| crystal | space group | system | functional | remark | result |
|---|---|---|---|---|---|
| hexagonal silicon carbide (SiC) | P6$_{3}$mc | nitrogen replacing carbon at the silicon-core 90° Shockley partial basal dislocation, 4H polytype, Burgers vector 1/3⟨1-100⟩, line along ⟨11-20⟩, glide plane (0001), core structure: glide set, with the double-period reconstruction, one defect per 12.3 Å of line | HSE06 on r²SCAN geometries | the same calculation in r2SCAN missed its lab check in Si | segregation energy to the dislocation with E$_{F}$ at VBM + 0.6 eV, sign chosen so that positive means attraction 0.35 eV; segregation energy to the dislocation with E$_{F}$ at VBM + 2.91 eV, sign chosen so that positive means attraction 0.46 eV |
| cubic silicon (Si) | Fd$\bar{3}$m | Ge dopant on the Si lattice site at the Shockley partial with 30° between its line and Burgers vector, Burgers vector 1/6⟨112⟩, line along ⟨110⟩, glide plane (111), core structure: glide set, with its core atoms paired along the line, one defect per 15.4 Å of line | r²SCAN | this method missed its lab check | segregation energy to the dislocation for charge state 0, sign chosen so that positive means attraction 0.06 eV |
| GaAs | F-43m | Ga on As's site at the perfect screw dislocation, Burgers vector 1/2⟨110⟩, line along ⟨110⟩, core structure: glide set, reconstructed with a double period, one defect per 16.0 Å of line | HSE06 on r²SCAN geometries | the same calculation in r2SCAN missed its lab check in Si | segregation energy to the dislocation with E$_{F}$ at VBM + 0.17 eV, sign chosen so that positive means attraction 1.86 eV; segregation energy to the dislocation with E$_{F}$ at VBM + 1.16 eV, sign chosen so that positive means attraction 1.20 eV |
| cubic molybdenum (Mo) | Im$\bar{3}$m | substitutional Bi on the Mo site at the 1/2⟨111⟩ edge dislocation, b = 1/2⟨111⟩, ξ ∥ ⟨112⟩, (110) glide plane, defect repeated periodically every 7.7 Å along the line | RPBE on PBEsol geometries | the same calculation in r2SCAN missed its lab check in other metals | binding energy to the dislocation (positive = attractive) 1.79 eV |
| cubic copper (Cu) | Fm$\bar{3}$m | Ga solute substituting for Cu at the 60° dislocation with Burgers vector 1/2⟨110⟩, b = 1/2⟨110⟩, ξ ∥ ⟨110⟩, (111) glide plane, defect repeated periodically every 7.6 Å along the line | PBEsol | the same calculation in r2SCAN missed its lab check | binding energy to the dislocation (positive = attractive) 0.12 eV |
| GaN | P63mc | Ni on Ga's site at the threading screw (c-type) dislocation, Burgers vector [0001], line along [0001], lowest core structure found, one defect per 10.4 Å of line | HSE06 on r²SCAN geometries | the same calculation in r2SCAN missed its lab check in Si | segregation energy to the dislocation for charge state 0, sign chosen so that positive means attraction 2.45 eV; segregation energy to the dislocation for charge state -1, sign chosen so that positive means attraction 1.49 eV |